## normal spinel MgAl2O4, P(Mg) defect
DFT-r2SCAN results
P–O nearest-neighbour bond length for charge +3: 1.56 Å
off-center distance of the P dopant, charge state +3: 0.01 Å
P–O nearest-neighbour bond length for charge +1: 1.64 Å
off-center distance of the P dopant, charge state +1: 1.01 Å
P–O nearest-neighbour bond length for charge 0: 1.89 Å
off-center distance of the P dopant, charge state 0: 0.69 Å

## reaction RhO(Cp)* → Rh(Cp)* + O* on Rh(100)
harmonic transition-state theory on rev-vdW-DF2 results
remark: this method missed its lab check on barriers; a bond is so stretched that an adsorbate may be little more than its pieces; the barrier may be far too high, as the path may not begin at the reactant's lowest pose
base-10 logarithm of the forward reaction rate constant in s⁻¹ at 200 °C: 5.4
base-10 logarithm of the forward reaction rate constant in s⁻¹ at 300 °C: 6.6
base-10 logarithm of the forward reaction rate constant in s⁻¹ at 400 °C: 7.5

## one Cr atom on free-standing pristine monolayer 1H-WSe2, at 4% biaxial tension
rev-vdW-DF2 on r2SCAN+rVV10 geometries results
remark: the same calculation in r2SCAN+rVV10 missed its lab check; the top is a crossing of two electronic states
penetration transition-state energy vs. free atom: -0.55 eV

## gaseous H2NCH2CH2NH2, name: ethylenediamine
G0W0@ωB97X-D3(BJ)//ωB97X-D3(BJ) results
remark: not checked against measurements
vertical ionization energy from occupied level 10 (counted from the HOMO, degenerate levels as one): 23.1 eV
vertical ionization energy from occupied level 11 (counted from the HOMO, degenerate levels as one): 27.2 eV
vertical ionization energy from occupied level 12 (counted from the HOMO, degenerate levels as one): 28.2 eV

## amorphous In-Ga-Zn-O (In:Ga:Zn = 3:1:1), In atom (bonded to 6 O at 2.09 to 2.49 Å), defect-free, quenched sample 5
LAK on r2SCAN geometries results
remark: such values missed their lab check, which had only other elements; a learned potential made the glass
¹¹⁵In nuclear quadrupole coupling constant (C_Q): 241 MHz

## loss of H⁺ and H2O from [Bi(NO3)(H2O)7]²⁺ to give [Bi(NO3)(OH)(H2O)5]⁺ in aqueous solution, ligand, in any protonation state: nitrate
ωB97M-V/SMD//B3LYP-D4 with no outer waters and a literature proton hydration energy results
remark: this method missed its lab check; the method's mean absolute error on like measurements is 4.1 log units
acidity constant pK_a at 25 °C: -1.8
standard Gibbs free energy of reaction at 25 °C: -10.4 kJ/mol

## wurtzite ZnO [P63mc], Sn on Zn's site, net spin 0 μB at charge +2 and 1 μB at charge +1
DFT-r2SCAN results
remark: one charge would lose its carrier to a band; depends on the cell's size
mass-weighted structural difference ΔQ = (Σ mi ΔR_i²)^½ between charge states +2 and +1: 0.82 amu^½ Å
largest single-atom relaxation between charge states +2 and +1: 0.06 Å

## isolated Co adatom on strained Ir(111) (in-plane εxx = εyy = −1.5%)
DFT-PBEsol results
remark: the same calculation in r2SCAN+rVV10 missed its lab check on metal adatoms
adsorption energy referenced to the isolated gas-phase atom (negative if bound): -4.541 eV

## amorphous Al3O3N, reaction Al-O + HBr → Al-Br + H-O of one molecule with one Al-O bond, at one 1.84 Å bond picked as typical, with the attacked Al bonded to 4 O and 1 N, and the leaving O to 3 Al at angles of 95° and 122° to the bond
PBE0-D3(BJ) on r2SCAN+rVV10 geometries results
remark: the same calculation in r2SCAN+rVV10 missed its lab check on reaction energies; a learned potential made the glass; other bonds change too; the search is unsure in glasses with a metal; the attacked bond doesn't fully break
E(product) − E(empty glass) − E(free molecule): 3.01 eV

## H interstitial in low-density amorphous InGaZnO4 (4.75 g/cm³)
HSE06 (relaxed in HSE06) + transition-state theory with r2SCAN prefactors results
remark: a learned potential made the glass; the activation energy is too high, to judge by measurements
std. dev. over samples of the defect's diffusion activation energy, q = +1, 100–400 °C: 0.28 eV

## monoclinic HfO2 [P2_1/c, #14], Si(Hf)-W(Hf), in its lowest form at each charge
DD-r2SCAN results
remark: the supercell may bias an open shell's anisotropy; not checked against measurements
algebraically smallest eigenvalue of Pij, the elastic dipole tensor, in the 0 charge state (positive if the crystal expands): -20.5 eV
second-largest principal component of the elastic dipole tensor for charge state 0 (positive if the defect expands the lattice): -0.4 eV
largest principal value of the elastic dipole tensor in charge state 0 (positive for lattice expansion): 2.0 eV

## amorphous In-Ga-Zn oxide (In:Ga:Zn = 2:3:1), O atom (bonded to 2 In and 1 Ga; to 3 In and 1 Ga without the defect; 2.64 Å from the defect) at an O vacancy (charge 0; the missing O was bonded to 3 In and 1 Ga; nearest metals In at 1.7 Å, In at 2.3 Å, Ga at 2.5 Å, Ga at 2.8 Å and In at 2.8 Å)
DFT-r2SCAN results
remark: not checked against measurements; a learned potential made the glass; with the core hole its sign may differ
initial-state O 1s binding energy relative to the average for oxygen in the defect-free film: -0.07 eV
initial-state ΔBE(O 1s) vs. the same atom without the defect: 0.00 eV

## bare Cu(100) substrate, ordered monolayer of the carboxylic acid C7H5F9O2 (R-COOH → RCOO* + ½ H2, R = 1H,1H,2H,2H-perfluorohexyl)
r2SCAN+rVV10 on rev-vdW-DF2 geometries results
remark: this kind of calculation missed its lab check
molecular areal density of lowest energy per molecule (candidates 2.25, 2.63 and 3.16): 2.25 molecules/nm²

## α-cristobalite SiO2(101) with 4.9 NH2 per nm², etch step (*O)3SiF + HF(g) + H2O(g) → (*O)2SiF2 + *OH + H2O(g) (HF breaking the Si-O back bond, with H2O as the proton's relay), 1.63 nm² cell
r2SCAN+rVV10 results
remark: the surface is metastable, as it has a lower form
change in perpendicular dipole moment per cell from the starting surface to the end of the step (positive towards the vacuum, any evolved gas removed): -0.18 e Å

## rock-salt MgO, Na(Mg)-Ti(Mg), charge -1, spin 1, about C2v symmetry, nucleus: Ti with 6 O at 2.13 to 2.20 Å, part of the defect and with the most spin
DD-PBE0 on HSE06 geometries results
remark: not checked against measurements
quadrupole coupling constant eQV_zz/h for titanium-47: -38.4 MHz

## adsorbate-free Mo(110), Si atom (bonded to 2 H and 2 N, and to 4 Mo of the surface) of intact adsorbed SiH2(NHtBu)2, coverage 0.65 per nm²
r2SCAN on r2SCAN+rVV10 geometries results
remark: at best metastable, as a reacted form is lower
ground-state Bader charge of Si: 2.03 e
Bader charge on Si in the core-hole state, including the charge of the hole: 1.25 e
Bader electron gain ΔN of the adsorbate in response to core ionization (overestimates the transferred charge): 0.94

## niobium nitride (NbN) [P-6m2, #187], vacancy-mediated Ga diffusion, on Nb's site, paired with a vacancy of Nb
PBEsol on r2SCAN geometries results
remark: not checked against measurements; activation energies built on it missed their lab check
Em in the (001) plane: 2.74 eV
upper bound on the 3D migration barrier: 3.46 eV
maximum saddle-point energy of the dopant-moving jumps, with the lowest dopant–vacancy pair as zero: 0.52 eV

## elementary step HCOOH* → HCO* + OH* on Ru(0001) at an O precoverage of 5.9 nm⁻², 1.02 nm² cell
harmonic transition-state theory on optB88-vdW//rev-vdW-DF2 results
remark: the same calculation in rev-vdW-DF2 missed its lab check on clean surfaces' barriers; the barrier may be too high, as the path starts above the reactants' lowest state
base-10 logarithm of the forward reaction rate constant in s⁻¹ at 200 °C: 3.5
base-10 logarithm of the forward reaction rate constant in s⁻¹ at 300 °C: 5.0
base-10 logarithm of the forward reaction rate constant in s⁻¹ at 400 °C: 6.1
300 °C reverse rate constant per site at unit coverages, log10(k/s⁻¹): 6.5

## β-Si3N4(0001) with 6.0 F and 6.0 NH per nm², Cl atom (bonded to Ta; Cl-Ta 2.24 Å) of intact adsorbed TaCl5, coverage 0.67 per nm²
r2SCAN ΔSCF on r2SCAN+rVV10 geometries results
remark: its lab check passed, but had no case like this
Cl 2p3/2 core-level binding energy (CLBE, from the surface's pre-adsorption vacuum level, aligned to one measured peak): 205.56 eV

## hydroxyl-covered (0001) face of alpha-Al2O3 with 15.3 bridged OH groups/nm², band of the Hf-O stretch of O bonded to two Al and Hf (mixed with the Al-O stretch of O bonded to two Al and Hf; one mode per cell) at the reacting site before the step O-H* + O-HfCl3* → (O)2HfCl2* + HCl (earlier: HfCl4 binds at O-H and loses Cl as HCl), 1.4 nm² cell
rev-vdW-DF2 results
mean internuclear distance r of the bonds taking part in the stretch: 1.990 Å

## amorphous In-Ga-Zn-O (In:Ga:Zn = 3:2:1), O atom (bonded to 3 In; 2.06 Å from the defect) at interstitial H (charge -1; as a hydroxyl; nearest metals Ga at 2.3 Å, Ga at 2.6 Å, Zn at 2.6 Å, Ga at 2.7 Å and In at 2.9 Å)
DFT-r2SCAN results
remark: not checked against measurements; a learned potential made the glass; it may ionize in a larger cell; metals trap two of the electrons, and in HSE06 such forms are almost never as stable as charge +1; without the cell's charged background, about 0.2 eV higher per unit of positive charge; with the core hole its sign may differ
initial-state O 1s binding energy relative to the average for oxygen in the defect-free film: 0.07 eV
initial-state ΔBE(O 1s) vs. the same atom without the defect: 0.25 eV

## 4H-SiC [P63mc], Si on C's site next to interstitial O, 4H polytype, charge -1, spin 1/2, on the hexagonal site of C, about Cs symmetry, nucleus: C with 4 Si at 1.86 to 1.91 Å, 4.25 Å from the atom with the most spin
DFT-HSE06 results
remark: this charge is never the stable one
smallest-magnitude principal value of the ¹³C hyperfine tensor: 15.8 MHz
principal ¹³C hyperfine coupling constant of intermediate magnitude: 16.0 MHz
¹³C hyperfine tensor eigenvalue with the largest absolute value: 20.9 MHz
core-polarization contribution to the ¹³C isotropic hyperfine coupling constant: -1.29 MHz

## clean (101)-oriented anatase-type TiO2 surface, surface Ti atom (bonded to 5 O, and to Cl of the adsorbate; 0.7 Å below the adsorbate-free surface's top heavy atom; one of 2 alike) beside intact adsorbed TaCl5, coverage 0.86 per nm²
HSE06 ΔSCF on r2SCAN+rVV10 geometries results
remark: its lab check passed, but had no case like this; less sure, as electrons probably drifted into a level that the hole pulls down; less sure for a transition metal in a compound
XPS chemical shift of Ti 2p3/2 from the substrate component: -0.13 eV

## amorphous Ga-Zn mixed oxide with a molar Ga-to-Zn ratio of 1:1, O atom (neighbours Ga at 1.88 Å (which has 5 O), Zn at 1.96 Å (5 O), Zn at 2.00 Å (4 O), Zn at 2.13 Å (5 O)), defect-free, quenched sample 3, 1 eV broadening, energy scale calibrated to ZnO's measured peak
r2SCAN with half a core hole results
remark: such values missed their lab check; a learned potential made the glass
oxygen K-edge XAS onset (0.25 Mb cross-section threshold): 532.35 eV
normalized first moment of the O K-edge XAS spectrum over 528–548 eV: 539.31 eV
O K-edge XAS peak position (1st of 2 peaks): 534.8 eV
energy of the 2nd of 2 peaks in the O K-edge XANES: 540.1 eV

## ordered Hf0.5Zr0.5O2 [Pc, #7], Ga(Hf)-V(O), on the O site with 2 Hf + 1 Zr neighbours at a mean 2.11 Å, net spin 0 μB at charge +1 and 1 μB at charge 0, in a metastable form at charge +1
DFT-HSE06 results
remark: one charge is never the lowest (negative U); from an extrapolated curve; such barriers missed their lab check, and real ones can be far lower
classical electron capture barrier at charge +1 from the configuration coordinate diagram: 0.04 eV

## Al(CH3)Cl2 adsorbed on the (10-11) facet of Ni2Al3 with Al as the terminating layer
detailed balance with unit sticking on RPBE//rev-vdW-DF2 results
remark: the same calculation in rev-vdW-DF2 missed its lab check on binding energies
log10 of the rate constant for desorption in s⁻¹ at 200 °C: 0.7
log10 of the rate constant for desorption in s⁻¹ at 300 °C: 3.5
log10 of the rate constant for desorption in s⁻¹ at 400 °C: 5.4

## atomic Cl adsorbed on Al/Ni-terminated NiAl(110) precovered with 7.5 CH3 per nm², 0.94 nm² cell
RPBE//rev-vdW-DF2 results
remark: the same calculation in rev-vdW-DF2 missed its lab check on clean surfaces; the layer has a lower arrangement that the search missed
Ead (negative = bound): -3.08 eV
change in E_ads with respect to the pristine surface (positive = less strongly bound): -0.31 eV

## WCl5 adsorbed on hydroxylated bixbyite In2O3(111), with 3.4 bridging OH per nm², coverage 0.56 per nm², intact
RPBE-D3//r2SCAN+rVV10 results
remark: not checked against measurements; the gap nearly closes, so it's sensitive to the cell and method; a bond of the surface opens
energy of adsorption, negative when adsorption is favorable: -3.11 eV

## NH2/H-terminated GaN(10-10) (one NH2 on each surface Ga, one H on each surface N), band of the Hf-Cl stretch of Cl bonded to Hf (one mode per cell) at the reacting site after the step N-H* + HfCl4 → N-HfCl3* + HCl, 1.0 nm² cell
DFT-PBEsol results
remark: the product may have lower forms
harmonic frequency: 367 1/cm

## amorphous In-Ga-Zn-O (In:Ga:Zn = 1:1:2), Ga atom (bonded to 4 O; 3.19 Å from the defect) at an O vacancy holding one H (charge +1; as H on metal; the missing O was bonded to 2 Ga and 1 Zn; nearest metals Ga at 1.8 Å, Zn at 2.2 Å, Ga at 2.9 Å, Zn at 3.1 Å and Zn at 3.2 Å)
DFT-r2SCAN results
remark: such values missed their lab check; a learned potential made the glass; includes a lasting rearrangement of the glass; the sign means little, as η is near 1
⁷¹Ga quadrupolar coupling constant C_Q: 21.6 MHz
quadrupole asymmetry parameter η: 1

## H-adatom-decorated Cr_Mo in isolated 1L 2H-MoSe2
rev-vdW-DF2 results
remark: the same atoms are lower as another defect; its spin or shape changed in this method; such values missed their lab check
E(+/0) - E_VBM: 0.24 eV
donor ionization energy (+/0): 1.26 eV
absolute (+1/0) transition level (vacuum level = 0): -5.30 eV
acceptor ionization energy (0/−): 1.45 eV
E_CBM - E(0/−): 0.04 eV
absolute (0/-1) transition level (vacuum level = 0): -4.08 eV

## amorphous In-Ga-Zn-O (In:Ga:Zn = 2:1:2), In atom (neighbours O at 2.15, 2.18, 2.19, 2.20, 2.22 and 2.41 Å; nearest metal In at 3.09 Å), defect-free, quenched sample 7
DFT-r2SCAN results
remark: not checked against measurements; a learned potential made the glass
initial-state In 1s binding energy relative to the average for indium in the defect-free film: 0.35 eV